Simulation summary

With r2SCAN+U, we obtain for Sr$_2$MnSnO$_6$ (space group Fm-3m, cubic) a Mn 3d orbital occupancy per atom of 4.8, an occupied Mn 3d band center relative to the valence band maximum of -4.07 eV, a Sn 5s orbital occupancy per atom of 0.5, an occupied Sn 5s band center relative to the valence band maximum of -7.18 eV, a Sn 5p orbital occupancy per atom of 0.9 and an occupied Sn 5p band center relative to the valence band maximum of -4.39 eV.
Calculations on CaPd$_5$Bi$_2$ (space group I4/mmm, tetragonal) with r²SCAN yield a Pd 4d orbital occupancy per atom of 9.5, a band center ε_4d − E$_F$ of occupied Pd states of -2.63 eV, a Bi 6s orbital occupancy per atom of 1.8, a band center ε_6s − E$_F$ of occupied Bi states of -10.94 eV, a Bi 6p orbital occupancy per atom of 3.1 and a band center ε_6p − E$_F$ of occupied Bi states of -3.74 eV.